Simulation summary

| Crystal | Functional | Energy after the jump minus energy before [eV] | Hopping barrier [eV] |
|---|---|---|---|
| oxygen migration along O–Si⁴⁺–O in amorphous SiO2 under +3.0% strain (model G, site 58, Si–O–Si angles of 130° and 125°) | PET-MAD (a learned potential) | -0.162 | 1.57 |
| Al diffusion along Si⁴⁺–O–Si⁴⁺ in a-SiO2 (model B, crossing 27, ∠Si–O–Si = 137°) | r2SCAN (CP2K, relaxed) | 0.263 | 0.606 |
| P hopping along Si⁰-Si²⁺-O at a Si(110)/SiO2 interface, model A (entry 40: Si-Si 2.33 Å, Si-O-Si 145°) at +1.5% strain with charge +1 | HSE06 (CP2K, on a learned potential's structure) | 1.10 | 2.71 |
| Na jump along Si(0)-Si(2+)-O in model A of the SiO2/Si(001) interface (entry 12, Si-Si bond length 2.33 Å, Si-O-Si bond angle 138°) at an applied strain of +4.0% | PET-MAD (a learned potential) | -1.89 | 0.651 |